{"compound": "Al(CH₃)₂Cl + TaBr₅ → Al(CH₃)₂BrCl + TaBr₄ reaction with all species adsorbed on Al-terminated Al₃Ta(110)", "method": "RPBE//rev-vdW-DF2", "remark": "further bonds break past the saddle", "activation barrier with respect to the separately adsorbed reactants [eV]": 1.08}
{"compound": "the reaction H2* + Cl* → HCl* + H* on Al-terminated θ-CuAl2(001)", "method": "optB88-vdW//rev-vdW-DF2", "remark": "the same calculation in rev-vdW-DF2 missed its lab check", "activation barrier with respect to the separately adsorbed reactants [eV]": 1.56}
{"compound": "the reaction Rh(CH2CHCH2)* + H* → Rh* + CH3CHCH2* on Rh(211)", "method": "optB88-vdW//rev-vdW-DF2", "remark": "the same calculation in rev-vdW-DF2 missed its lab check", "activation barrier with respect to the separately adsorbed reactants [eV]": 0.64}
{"compound": "reaction dmpd* + O* → CH3C(CH2)CC(CH2)CH3* + OH* on Ru(10-11)", "system": "dmpd: 2,4-dimethylpentadienyl", "method": "r2SCAN+rVV10//rev-vdW-DF2", "remark": "the same calculation in rev-vdW-DF2 missed its lab check", "activation barrier with respect to the separately adsorbed reactants [eV]": 1.48}
{"compound": "conversion of adsorbed MoF₆ and adsorbed hydrogen into adsorbed MoF₅ and adsorbed HF on Mo(111)", "method": "RPBE//rev-vdW-DF2", "remark": "only an estimate, as no saddle converged; further bonds break past the saddle", "activation barrier with respect to the separately adsorbed reactants [eV]": 0.59}
{"compound": "reaction Ir(cod)* + O* → Ir(cyclo[CCH2CH2CHCHCH2CH2CH])* + OH* on Ir(211)", "system": "cod: 1,5-cyclooctadiene", "method": "rev-vdW-DF2", "remark": "this method missed its lab check", "activation barrier with respect to the separately adsorbed reactants [eV]": 1.13}
{"compound": "the reaction Ni(tmeda)Cl2* + Al(CH3)3* → Ni(tmeda)Cl* + Al(CH3)3Cl* on Al/Ni-terminated NiAl(110)", "system": "tmeda: tetramethylethylenediamine", "method": "r2SCAN+rVV10//rev-vdW-DF2", "remark": "the same calculation in rev-vdW-DF2 missed its lab check; close to its periodic image, so may depend on the cell's size; the path may rise further; only an estimate, as no saddle converged; further bonds break past the saddle", "activation barrier with respect to the separately adsorbed reactants [eV]": 0.28}
{"compound": "the reaction TiF4* + AlCl3* → AlCl3F* + TiF3* on Al-terminated γ-TiAl(110)", "method": "optB88-vdW//rev-vdW-DF2", "remark": "the same calculation in rev-vdW-DF2 missed its lab check", "activation barrier with respect to the separately adsorbed reactants [eV]": 0.87}
{"compound": "reaction CoCp(CO)2* + H* → Co(CO)2* + CpH* on Co/Si-terminated CoSi(100)", "method": "r2SCAN+rVV10//rev-vdW-DF2", "remark": "the same calculation in rev-vdW-DF2 missed its lab check; the energy of spin polarization is rev-vdW-DF2's; only an estimate, as no saddle converged; the slab's lower magnetic state isn't used", "activation barrier with respect to the separately adsorbed reactants [eV]": 1.33}
{"compound": "Langmuir–Hinshelwood step SiBr* + H* → HBr* + Si* on Si-terminated tetragonal MoSi₂(112)", "method": "optB88-vdW//rev-vdW-DF2", "remark": "the same calculation in rev-vdW-DF2 missed its lab check; the surface itself rearranges", "activation barrier with respect to the separately adsorbed reactants [eV]": 1.35}
{"compound": "reaction Ni(tmeda)Cl2* + Si* → Ni(tmeda)Cl* + SiCl* on Ni/Si-terminated NiSi(111)", "system": "tmeda: tetramethylethylenediamine", "method": "RPBE//rev-vdW-DF2", "remark": "the surface itself rearranges; a much lower path may exist; only an estimate, as no saddle converged; further bonds break past the saddle", "activation barrier with respect to the separately adsorbed reactants [eV]": 1.49}
{"compound": "reaction H₂* + Cl* → HCl* + H* on Al/Co-terminated CoAl(110)", "method": "r2SCAN+rVV10//rev-vdW-DF2", "remark": "the same calculation in rev-vdW-DF2 missed its lab check; only an estimate, as no saddle converged; the slab's lower magnetic state isn't used", "activation barrier with respect to the separately adsorbed reactants [eV]": 1.32}